V3RhN (No. 221); DFT-r2SCAN; interband ε2 (3 eV) 20; interband ε2 (5 eV) 9.0